Y3Sc2InN6 [P3m1, no. 156], point defect Mg_Y (site 3 of 3), 1 in 9
functional: DFT-r2SCAN
a-axis lattice constant: 3.336 Å
c: 16.21 Å
doped-site bond distance d_avg, averaged over the 6 nearest neighbours: 2.367 Å
ΔV/V (per-atom volumes): -1.383 %

IrS2 [Pa-3, no. 205]
functional: optB88-vdW
average DOS within approximately ±0.4 eV of the Fermi level: 0.712 states/eV per atom